Relaxed structures from a DFT study of these cases:
- an O vacancy with added N near the interface of amorphous HfO2 on monolayer MoS2
- an O vacancy near the interface of amorphous HfO2 on monolayer MoS2

They can include metastable forms and reference structures, such as a clean host or a free molecule. Learned potentials proposed many of the starting structures, and made any amorphous part.

A periodic cell (H8Hf46Mo16NO95S32, charge +4, net moment 1 μB), relaxed in r2SCAN+rVV10:
198
Lattice="12.6898 0 0 0 10.9897 0 0 0 19.6023" pbc="T T T"
S 1.405 1.406 1.548
S 7.708 1.406 1.502
S 10.924 1.406 1.517
S 6.123 4.149 1.535
S 9.323 4.133 1.508
S 12.518 4.135 1.524
S 1.413 6.891 1.536
S 7.713 6.897 1.504
S 10.92 6.882 1.481
S 2.997 9.654 1.541
S 9.33 9.659 1.504
S 12.529 9.654 1.491
S 4.551 1.413 1.556
S 2.976 4.151 1.59
S 4.538 6.91 1.577
S 6.136 9.655 1.557
Mo 9.31 0.494 3.04
Mo 9.312 5.98 3.035
Mo 10.934 8.725 3.025
Mo 2.974 0.486 3.108
Mo 6.145 0.493 3.099
Mo 12.499 0.477 3.078
Mo 1.387 3.228 3.119
Mo 4.564 3.236 3.123
Mo 7.73 3.238 3.06
Mo 10.91 3.238 3.071
Mo 2.975 5.983 3.129
Mo 6.148 5.984 3.088
Mo 12.498 5.976 3.062
Mo 1.4 8.726 3.075
Mo 4.567 8.736 3.117
Mo 7.737 8.727 3.063
S 7.746 1.416 4.621
S 10.874 1.389 4.598
S 6.173 4.156 4.644
S 9.318 4.163 4.611
S 12.476 4.16 4.638
S 1.372 6.9 4.644
S 7.753 6.902 4.611
S 10.888 6.891 4.571
S 9.35 9.631 4.569
S 12.501 9.63 4.592
S 1.374 1.387 4.662
S 4.56 1.399 4.665
S 2.975 4.149 4.697
S 4.582 6.899 4.665
S 2.971 9.637 4.654
S 6.176 9.647 4.659
H 11.318 7.952 6.664
H 8.661 9.938 6.755
H 8.813 3.488 7.126
O 12.124 7.837 7.184
O 11.553 10.602 7.202
O 11.532 2.494 7.288
H 6.161 5.476 7.258
Hf 10.282 1.063 7.428
O 6.788 6.199 7.421
O 8.57 10.665 7.391
O 3.3 6.532 7.521
O 5.107 3.952 7.841
O 5.235 1.17 7.913
O 8.69 2.878 7.875
O 1.93 9.914 7.859
O 1.162 4.748 7.976
O 4.434 9.712 7.953
N 1.589 1.891 8.118
Hf 3.275 0.484 8.245
Hf 3.325 4.706 8.217
Hf 12.601 6.241 8.386
Hf 0.023 9.539 8.391
O 11.193 4.844 8.515
Hf 6.265 10.409 8.468
O 2.778 2.535 8.637
Hf 6.511 2.745 8.637
Hf 3.274 8.157 8.618
O 7.499 8.79 8.659
Hf 12.622 3.204 8.752
O 1.205 7.712 8.994
Hf 7.092 6.814 9.242
O 7.426 0.88 9.288
O 0.764 1.31 9.26
O 10.306 0.637 9.356
O 10.738 8.76 9.447
O 9.13 6.357 9.451
O 5.084 7.442 9.459
Hf 9.111 9.87 9.506
O 7.356 4.508 9.58
Hf 9.509 4.359 9.714
O 3.516 5.183 10.128
O 3.079 0.183 10.162
O 11.196 3.082 10.367
O 12.256 6.465 10.383
O 0.458 9.796 10.367
O 5.733 10.418 10.409
O 5.839 2.582 10.498
O 0.934 3.787 10.54
O 3.038 8.203 10.721
O 8.615 2.804 10.946
Hf 10.213 7.265 11.017
O 8.536 8.487 10.953
O 6.501 6.21 11.223
Hf 0.852 7.96 11.188
Hf 1.169 0.559 11.254
Hf 10.197 1.532 11.266
Hf 4.561 6.716 11.347
O 8.764 10.941 11.275
Hf 6.828 0.963 11.383
O 10.297 5.23 11.422
Hf 6.774 4.15 11.624
Hf 2.707 3.982 11.654
Hf 4.07 10.091 11.65
Hf 12.258 4.697 11.806
O 1.509 5.609 12.049
O 12.03 0.802 12.122
O 11.668 8.208 12.11
O 2.019 2.133 12.285
O 4.811 4.432 12.291
O 5.19 8.518 12.352
O 2.17 10.303 12.455
O 4.872 0.614 12.62
Hf 8.314 9.31 12.818
O 6.858 2.442 12.973
O 8.169 4.696 13.045
O 9.352 7.373 13.049
O 1.484 7.958 13.047
O 9.803 1.721 13.239
O 7.177 10.875 13.185
O 3.734 6.592 13.302
O 12.383 3.511 13.386
O 10.031 9.851 13.492
O 2.721 4.104 13.715
O 12.18 6.106 13.658
Hf 11.193 0.422 14.134
Hf 1.772 6.148 14.095
Hf 11.105 7.969 14.11
Hf 1.382 2.562 14.269
Hf 8.534 3.028 14.266
O 6.014 6.016 14.276
Hf 5.083 7.864 14.313
Hf 5.889 0.915 14.401
Hf 8.072 6.294 14.42
O 7.224 8.341 14.387
Hf 1.631 9.501 14.4
Hf 4.614 4.57 14.521
O 12.287 9.665 14.515
O 1.794 0.55 14.731
O 3.561 9.12 14.852
O 4.72 2.501 15.064
Hf 11.557 4.778 15.247
O 10.007 6.163 15.185
O 12.48 1.734 15.389
O 10.199 3.245 15.445
O 0.917 4.57 15.391
O 1.306 7.602 15.41
O 7.483 1.786 15.473
O 7.823 4.527 15.517
O 3.341 5.767 15.602
O 5.703 10.311 15.583
O 10.197 0.549 15.803
O 9.998 8.714 15.863
O 2.267 2.611 16.18
O 5.245 7.84 16.36
O 11.995 6.552 16.452
O 7.861 6.951 16.484
O 5.284 4.477 16.612
Hf 7.075 8.913 16.599
O 1.645 9.68 16.692
Hf 1.29 0.713 16.795
Hf 3.887 9.509 16.874
Hf 11.227 2.079 17.072
Hf 4.244 2.471 17.096
Hf 10.168 7.117 17.133
O 8.091 10.548 17.095
O 11.805 4.081 17.213
O 3.353 0.538 17.334
Hf 7.212 5.075 17.334
Hf 0.81 7.747 17.312
O 12.068 0.122 17.448
Hf 1.212 4.004 17.363
Hf 10.26 10.192 17.354
Hf 7.751 1.562 17.458
Hf 3.782 5.979 17.531
O 3.066 7.914 17.843
O 5.818 1.556 17.893
O 1.601 5.936 17.942
O 11.602 8.466 17.982
O 0.536 2.217 18.064
O 7.838 3.434 18.132
O 3.253 3.989 18.11
O 5.656 9.528 18.126
O 9.734 1.261 18.199
O 8.931 8.542 18.232
O 9.161 5.67 18.253
H 5.821 10.434 18.441
O 5.689 6.102 18.524
H 9.549 4.869 18.627
H 5.869 6.922 19
H 8.807 8.372 19.172

A periodic cell (H8Hf46Mo16NO95S32, charge +1, net moment 2 μB), relaxed in r2SCAN+rVV10:
198
Lattice="12.6898 0 0 0 10.9897 0 0 0 19.6023" pbc="T T T"
S 7.842 1.462 1.52
S 11.067 1.463 1.547
S 9.465 4.184 1.525
S 12.655 4.192 1.549
S 7.841 6.949 1.514
S 11.056 6.934 1.491
S 9.464 9.724 1.504
S 12.667 9.723 1.514
S 1.538 1.469 1.585
S 4.678 1.474 1.578
S 3.111 4.213 1.607
S 6.258 4.207 1.553
S 1.546 6.952 1.552
S 4.669 6.98 1.599
S 3.127 9.724 1.565
S 6.263 9.72 1.564
Mo 11.064 8.78 3.034
Mo 12.634 0.534 3.121
Mo 3.113 0.551 3.148
Mo 6.279 0.553 3.118
Mo 9.445 0.551 3.066
Mo 4.701 3.297 3.145
Mo 7.866 3.295 3.08
Mo 11.049 3.297 3.103
Mo 6.28 6.045 3.107
Mo 9.448 6.038 3.05
Mo 12.633 6.036 3.086
Mo 1.535 8.787 3.098
Mo 4.699 8.801 3.139
Mo 7.868 8.785 3.067
Mo 1.526 3.296 3.153
Mo 3.111 6.048 3.151
S 7.875 1.472 4.646
S 11.002 1.451 4.646
S 9.449 4.225 4.636
S 7.886 6.964 4.631
S 11.017 6.956 4.588
S 9.477 9.677 4.573
S 12.626 9.666 4.625
S 1.523 1.461 4.699
S 4.708 1.463 4.699
S 3.123 4.216 4.72
S 6.311 4.219 4.667
S 12.609 4.23 4.673
S 1.506 6.963 4.676
S 4.717 6.964 4.691
S 3.101 9.695 4.689
S 6.313 9.704 4.675
H 8.94 10.058 6.696
N 2.231 1.912 7.01
H 11.216 7.424 6.959
H 8.951 3.393 7.149
O 11.827 10.651 7.261
O 11.958 2.564 7.387
H 6.243 5.403 7.383
O 12.085 7.5 7.373
O 9.062 10.751 7.354
Hf 10.624 1.167 7.535
O 6.632 6.282 7.529
O 3.545 6.621 7.545
O 1.488 4.731 7.617
O 5.236 3.835 7.739
O 8.877 2.793 7.912
O 4.243 9.745 7.856
O 1.854 9.73 7.971
O 5.071 1.055 8.238
Hf 3.519 4.741 8.195
Hf 3.059 0.417 8.348
O 10.991 4.95 8.386
Hf 12.588 9.282 8.404
Hf 0.865 2.898 8.455
O 7.495 8.943 8.485
Hf 6.511 2.576 8.643
Hf 0.034 5.848 8.573
Hf 3.2 8.156 8.663
Hf 5.926 10.179 8.858
O 1.235 7.495 9.079
O 7.414 0.66 9.233
O 1.03 1.071 9.234
Hf 7.126 7.005 9.25
O 10.401 0.697 9.433
O 2.898 3.123 9.429
O 9.046 6.395 9.418
O 10.64 8.823 9.4
Hf 9.037 10.03 9.411
O 7.388 4.379 9.536
Hf 9.533 4.37 9.624
O 5.215 8.014 9.579
O 0.598 4.262 9.983
O 3.578 5.537 10.071
O 3.107 0.113 10.322
O 0.368 9.684 10.349
O 12.114 6.529 10.449
O 5.866 2.518 10.503
O 11.091 3.173 10.573
O 2.994 8.225 10.805
O 8.38 8.522 10.848
O 5.723 10.545 10.783
Hf 10.137 7.329 10.946
O 8.502 2.645 10.989
O 6.45 6.203 11.086
Hf 1.098 0.474 11.178
Hf 0.804 7.912 11.194
Hf 10.252 1.552 11.318
Hf 4.542 6.857 11.337
O 8.808 10.921 11.304
Hf 7.035 1.052 11.419
Hf 2.781 3.976 11.357
O 10.174 5.311 11.39
Hf 6.755 4.15 11.539
Hf 12.114 4.679 11.683
Hf 3.976 10.109 11.865
O 1.709 2.28 12.031
O 1.446 5.461 11.961
O 11.566 8.249 12.127
O 11.986 0.731 12.186
O 4.759 4.357 12.172
O 5.203 8.539 12.454
O 1.993 10.215 12.475
Hf 8.193 9.284 12.764
O 6.758 2.437 13.013
O 8.114 4.663 13.017
O 9.214 7.376 12.986
O 4.459 0.552 13.059
O 1.416 7.87 13.053
O 3.682 6.562 13.2
O 7.075 10.879 13.175
O 9.743 1.679 13.29
O 12.242 3.541 13.359
O 9.889 9.816 13.522
O 2.715 3.995 13.61
O 12.11 6.111 13.617
Hf 1.726 6.056 14
Hf 11.119 0.341 14.143
Hf 1.268 2.571 14.127
Hf 10.993 7.926 14.066
O 5.953 5.944 14.179
Hf 8.467 3.005 14.271
Hf 4.997 7.767 14.338
Hf 5.824 0.863 14.448
Hf 4.56 4.466 14.42
Hf 7.994 6.268 14.386
O 7.14 8.307 14.397
Hf 1.54 9.436 14.39
O 1.648 0.525 14.65
O 12.19 9.572 14.557
O 3.503 9.092 14.82
O 4.723 2.498 15.1
O 9.932 6.152 15.128
Hf 11.498 4.759 15.171
O 12.388 1.746 15.342
O 0.87 4.536 15.3
O 1.323 7.514 15.387
O 7.462 1.77 15.515
O 10.12 3.253 15.453
O 7.75 4.513 15.499
O 3.333 5.734 15.494
O 5.655 10.265 15.656
O 10.125 0.522 15.814
O 9.86 8.699 15.879
O 2.209 2.584 16.086
O 11.928 6.555 16.376
O 5.182 7.772 16.366
O 7.79 6.911 16.471
O 5.23 4.484 16.586
Hf 7.034 8.876 16.605
O 1.587 9.661 16.638
Hf 1.226 0.708 16.707
Hf 3.838 9.494 16.844
Hf 11.169 2.073 17.038
Hf 4.181 2.457 17.075
Hf 10.109 7.098 17.103
O 11.774 4.079 17.152
Hf 0.764 7.716 17.248
O 8.023 10.516 17.16
O 3.291 0.517 17.275
Hf 1.17 3.972 17.279
Hf 7.142 5.051 17.321
O 12.021 0.107 17.403
Hf 3.743 5.966 17.447
Hf 10.204 10.172 17.365
Hf 7.698 1.542 17.486
O 3.005 7.896 17.8
O 5.75 1.561 17.887
O 1.554 5.909 17.851
O 11.543 8.446 17.937
O 0.493 2.202 18.002
O 7.786 3.422 18.133
O 3.187 3.978 18.051
O 5.592 9.419 18.146
O 9.698 1.255 18.197
O 9.111 5.65 18.226
O 8.878 8.494 18.251
O 5.611 6.062 18.515
H 5.786 10.285 18.537
H 9.488 4.86 18.632
H 5.767 6.868 19.023
H 8.74 8.281 19.18

A periodic cell (H8Hf46Mo16NO95S32, charge +3), relaxed in r2SCAN+rVV10:
198
Lattice="12.6898 0 0 0 10.9897 0 0 0 19.6023" pbc="T T T"
S 8.133 1.243 1.526
S 11.348 1.236 1.493
S 0.274 3.999 1.506
S 9.743 3.981 1.495
S 8.116 6.743 1.547
S 11.348 6.736 1.489
S 0.267 9.509 1.527
S 9.756 9.492 1.522
S 1.848 1.254 1.628
S 5.003 1.274 1.584
S 3.404 4.006 1.634
S 6.53 4.011 1.582
S 1.853 6.748 1.572
S 4.968 6.758 1.648
S 3.433 9.477 1.576
S 6.563 9.49 1.587
Mo 11.363 3.08 3.045
Mo 9.745 5.823 3.045
Mo 0.193 0.344 3.112
Mo 3.465 0.309 3.149
Mo 6.583 0.333 3.134
Mo 9.754 0.334 3.062
Mo 8.156 3.084 3.075
Mo 0.232 5.823 3.08
Mo 1.834 8.578 3.119
Mo 8.171 8.572 3.105
Mo 11.36 8.57 3.054
Mo 1.781 3.115 3.152
Mo 4.997 3.071 3.179
Mo 3.4 5.836 3.185
Mo 6.57 5.833 3.155
Mo 5.001 8.578 3.177
S 8.191 1.272 4.64
S 11.304 1.276 4.613
S 9.769 3.994 4.606
S 11.311 6.724 4.586
S 0.217 9.49 4.635
S 9.787 9.48 4.609
S 1.927 1.153 4.706
S 5.025 1.236 4.729
S 0.19 4.009 4.663
S 3.382 4.001 4.737
S 6.613 3.99 4.697
S 5.003 6.745 4.741
S 8.2 6.739 4.659
S 1.775 6.758 4.688
S 3.403 9.467 4.716
S 6.619 9.492 4.706
N 1.95 1.145 6.209
H 11.014 8.068 6.811
H 8.419 10.08 6.764
H 8.777 3.484 7.131
O 11.681 10.749 7.117
O 11.878 7.914 7.211
O 11.719 2.598 7.342
O 8.949 10.659 7.316
H 6.072 5.507 7.414
Hf 10.411 1.186 7.452
O 6.561 6.347 7.503
O 3.282 6.646 7.587
O 5.082 3.999 7.814
O 4.097 9.904 7.827
O 8.672 2.861 7.869
O 1.091 4.914 7.925
O 1.716 9.923 7.915
O 4.947 1.211 8.202
Hf 3.287 4.756 8.214
Hf 2.863 0.697 8.259
O 2.485 2.797 8.299
Hf 12.369 6.236 8.339
O 10.905 4.96 8.39
O 7.331 8.998 8.505
Hf 12.497 9.595 8.472
Hf 6.39 2.694 8.63
Hf 3.019 8.32 8.567
Hf 0.418 3.037 8.675
Hf 5.788 10.317 8.8
O 0.981 7.761 8.965
O 7.311 0.745 9.184
O 0.755 1.107 9.217
Hf 6.981 7.039 9.261
O 10.323 0.67 9.351
O 8.932 6.414 9.424
O 10.548 8.824 9.437
Hf 8.928 10.014 9.396
O 5.029 8.02 9.507
Hf 9.398 4.387 9.645
O 7.264 4.468 9.568
O 2.99 0.244 10.24
O 3.475 5.236 10.155
O 11.137 3.167 10.373
O 12.09 6.449 10.357
O 5.785 2.574 10.508
O 0.882 3.759 10.515
O 0.273 9.786 10.459
O 2.803 8.235 10.671
O 5.643 10.598 10.735
O 8.273 8.526 10.847
O 8.502 2.712 10.903
Hf 10.021 7.316 10.954
O 6.233 6.246 11.086
Hf 1.036 0.586 11.197
Hf 10.206 1.587 11.235
Hf 4.341 6.953 11.247
Hf 0.676 7.941 11.169
O 8.749 10.965 11.255
Hf 6.973 1.097 11.377
O 10.133 5.277 11.377
Hf 6.61 4.204 11.583
Hf 2.64 4.028 11.701
Hf 12.1 4.671 11.705
Hf 3.888 10.254 11.822
O 1.335 5.597 12.025
O 11.478 8.2 12.09
O 11.93 0.85 12.179
O 1.883 2.183 12.292
O 4.705 4.239 12.373
O 4.975 8.593 12.407
O 1.956 10.32 12.488
Hf 8.121 9.331 12.75
O 4.442 0.667 12.987
O 6.768 2.462 12.973
O 8.016 4.739 13.001
O 9.143 7.416 12.981
O 1.341 7.968 13.03
O 3.586 6.557 13.138
O 6.995 10.913 13.131
O 9.678 1.758 13.212
O 12.237 3.583 13.37
O 9.827 9.871 13.484
O 12.045 6.173 13.682
O 2.571 4.139 13.751
Hf 11.018 0.425 14.124
Hf 1.607 6.171 14.058
Hf 10.917 7.992 14.066
Hf 1.218 2.577 14.243
Hf 8.417 3.076 14.243
O 5.87 6.002 14.226
Hf 4.868 7.795 14.306
O 7.029 8.364 14.344
Hf 5.77 0.943 14.423
Hf 7.912 6.336 14.387
Hf 1.463 9.521 14.39
Hf 4.49 4.541 14.496
O 12.111 9.663 14.502
O 1.626 0.566 14.746
O 3.406 9.126 14.85
O 4.63 2.542 15.124
O 9.859 6.23 15.139
Hf 11.426 4.834 15.229
O 12.319 1.768 15.368
O 10.069 3.302 15.432
O 0.784 4.622 15.394
O 1.158 7.621 15.403
O 7.397 1.847 15.485
O 7.689 4.574 15.494
O 3.285 5.921 15.507
O 5.57 10.374 15.649
O 10.041 0.589 15.805
O 9.81 8.767 15.864
O 2.123 2.641 16.164
O 5.114 7.875 16.344
O 11.835 6.578 16.471
O 7.713 6.991 16.46
O 5.143 4.539 16.61
Hf 6.932 8.956 16.568
O 1.504 9.709 16.694
Hf 1.15 0.741 16.786
Hf 3.759 9.55 16.859
Hf 11.091 2.119 17.054
Hf 4.104 2.499 17.109
Hf 10.013 7.168 17.113
O 7.943 10.586 17.133
O 11.671 4.112 17.209
O 3.215 0.572 17.346
Hf 7.071 5.117 17.31
Hf 0.662 7.783 17.291
O 11.926 0.157 17.432
Hf 1.071 4.035 17.353
Hf 10.112 10.23 17.358
Hf 7.628 1.609 17.457
Hf 3.657 6.034 17.474
O 2.943 7.956 17.836
O 5.693 1.623 17.91
O 1.472 5.98 17.902
O 11.447 8.516 17.965
O 0.402 2.245 18.062
O 7.711 3.487 18.127
O 3.112 4.048 18.084
O 9.61 1.312 18.206
O 9.031 5.707 18.233
O 5.527 9.495 18.152
O 8.783 8.573 18.252
O 5.555 6.175 18.495
H 5.722 10.377 18.508
H 9.42 4.894 18.578
H 5.72 7.05 18.871
H 8.659 8.373 19.185

A periodic cell (H8Hf46Mo16NO95S32, charge +2, net moment 1 μB), relaxed in r2SCAN+rVV10:
198
Lattice="12.6898 0 0 0 10.9897 0 0 0 19.6023" pbc="T T T"
S 7.742 1.465 1.498
S 10.971 1.469 1.518
S 6.16 4.203 1.536
S 9.365 4.183 1.505
S 12.561 4.189 1.522
S 7.744 6.949 1.491
S 10.957 6.932 1.462
S 1.45 6.953 1.518
S 3.037 9.726 1.536
S 6.168 9.724 1.545
S 9.367 9.726 1.477
S 12.575 9.724 1.476
S 1.45 1.469 1.557
S 4.583 1.476 1.561
S 3.015 4.208 1.587
S 4.575 6.976 1.57
Mo 9.349 0.552 3.034
Mo 9.349 6.037 3.027
Mo 7.773 8.785 3.043
Mo 10.972 8.783 2.998
Mo 3.015 0.548 3.123
Mo 12.543 0.536 3.084
Mo 6.183 0.553 3.1
Mo 1.429 3.292 3.129
Mo 4.602 3.297 3.13
Mo 7.77 3.294 3.063
Mo 10.952 3.3 3.078
Mo 3.012 6.048 3.119
Mo 6.184 6.044 3.085
Mo 12.539 6.036 3.053
Mo 1.44 8.787 3.063
Mo 4.604 8.799 3.112
S 9.388 9.678 4.54
S 10.909 1.447 4.603
S 7.786 1.469 4.626
S 6.213 4.219 4.65
S 9.355 4.226 4.615
S 12.517 4.232 4.647
S 1.409 6.964 4.64
S 7.79 6.965 4.607
S 10.924 6.957 4.554
S 12.536 9.675 4.584
S 1.412 1.447 4.68
S 4.606 1.46 4.681
S 3.017 4.227 4.698
S 4.617 6.962 4.665
S 3.005 9.691 4.66
S 6.217 9.701 4.653
H 11.337 7.887 6.608
H 8.797 9.934 6.701
H 8.832 3.441 7.127
O 12.083 7.815 7.217
O 11.721 10.681 7.151
O 11.777 2.517 7.302
O 8.943 10.637 7.342
Hf 10.454 1.119 7.408
H 6.201 5.444 7.406
O 6.677 6.287 7.525
O 3.339 6.622 7.603
N 2.751 2.673 7.707
O 8.757 2.842 7.892
O 5.242 3.983 7.858
O 1.821 9.949 7.945
O 4.215 9.857 7.884
O 1.205 4.769 8.123
O 5.124 1.135 8.203
Hf 3.418 4.732 8.2
Hf 3.032 0.608 8.374
Hf 12.563 6.198 8.41
O 11.176 4.812 8.521
Hf 12.599 9.531 8.451
Hf 6.513 2.651 8.64
Hf 3.146 8.277 8.611
O 7.466 8.902 8.562
Hf 0.14 3.086 8.848
Hf 5.952 10.251 8.796
O 1.128 7.733 9.022
O 3.023 2.734 9.073
O 7.443 0.683 9.245
O 10.383 0.653 9.348
O 0.866 1.23 9.266
Hf 7.116 6.94 9.281
O 9.11 6.358 9.412
O 10.679 8.787 9.44
Hf 9.048 9.966 9.414
O 5.145 7.917 9.511
O 7.396 4.459 9.608
Hf 9.514 4.334 9.691
O 3.576 5.279 10.183
O 3.083 0.169 10.302
O 11.249 3.073 10.36
O 12.216 6.466 10.407
O 0.375 9.794 10.43
O 5.919 2.533 10.521
O 0.935 3.763 10.638
O 2.946 8.234 10.724
O 5.72 10.541 10.725
O 8.631 2.688 10.925
O 8.426 8.474 10.879
Hf 10.162 7.282 10.972
O 6.379 6.208 11.136
Hf 1.139 0.586 11.211
Hf 0.803 7.98 11.209
Hf 10.29 1.509 11.258
Hf 4.477 6.891 11.268
O 8.856 10.911 11.286
Hf 7.054 1.026 11.391
O 10.263 5.229 11.399
Hf 6.734 4.156 11.614
Hf 2.742 4.004 11.671
Hf 12.235 4.71 11.826
Hf 3.985 10.174 11.866
O 1.477 5.598 12.068
O 11.596 8.202 12.118
O 12.03 0.809 12.191
O 2.009 2.137 12.309
O 4.829 4.218 12.376
O 5.128 8.554 12.43
O 2.033 10.264 12.498
Hf 8.244 9.275 12.779
O 4.565 0.612 12.998
O 6.885 2.406 12.99
O 8.146 4.682 13.026
O 9.278 7.362 13.007
O 1.449 7.929 13.072
O 7.101 10.851 13.143
O 9.784 1.704 13.235
O 3.717 6.536 13.178
O 12.348 3.524 13.414
O 9.942 9.828 13.515
O 2.696 4.098 13.741
O 12.147 6.11 13.669
Hf 11.141 0.391 14.15
Hf 1.757 6.136 14.092
Hf 11.033 7.959 14.097
O 5.995 5.958 14.242
Hf 1.35 2.536 14.258
Hf 8.529 3.02 14.275
Hf 5.01 7.763 14.325
Hf 5.886 0.89 14.444
Hf 8.038 6.281 14.412
O 7.166 8.312 14.37
Hf 1.575 9.482 14.422
Hf 4.608 4.5 14.507
O 12.226 9.63 14.525
O 1.753 0.526 14.759
O 3.522 9.078 14.853
O 4.747 2.496 15.13
O 9.986 6.176 15.164
Hf 11.545 4.779 15.259
O 12.443 1.717 15.386
O 0.908 4.582 15.406
O 1.262 7.577 15.429
O 7.508 1.791 15.511
O 10.189 3.248 15.45
O 7.808 4.523 15.514
O 3.399 5.859 15.533
O 5.685 10.304 15.643
O 10.161 0.54 15.821
O 9.943 8.71 15.876
O 2.244 2.599 16.174
O 5.228 7.818 16.362
O 11.96 6.523 16.496
O 7.833 6.936 16.473
O 5.266 4.494 16.615
Hf 7.051 8.896 16.602
O 1.616 9.667 16.707
Hf 1.267 0.7 16.802
Hf 3.875 9.503 16.869
Hf 11.209 2.068 17.078
Hf 4.224 2.455 17.122
Hf 10.137 7.116 17.139
O 8.06 10.535 17.126
O 11.793 4.062 17.22
O 3.333 0.525 17.342
Hf 7.189 5.068 17.336
Hf 0.785 7.736 17.325
O 12.042 0.112 17.449
Hf 1.197 3.991 17.367
Hf 10.228 10.184 17.378
Hf 7.736 1.553 17.493
Hf 3.781 5.99 17.502
O 3.051 7.911 17.835
O 5.798 1.56 17.917
O 1.601 5.93 17.916
O 11.565 8.472 17.974
O 0.52 2.202 18.065
O 7.825 3.433 18.132
O 3.237 3.998 18.085
O 5.636 9.458 18.144
O 9.719 1.253 18.212
O 9.135 5.665 18.244
O 8.893 8.521 18.243
O 5.67 6.097 18.518
H 5.819 10.331 18.526
H 9.514 4.884 18.667
H 5.841 6.88 19.055
H 8.752 8.35 19.18
